Calculated properties

Compound & Symmetry & Case & Theory & Density of states within about 0.2 eV of the Fermi energy [states/eV per atom] \\
\hline
Mo4S3Te5 & Pm & sheet, 2 layers & DFT (LDA) & 0.352 \\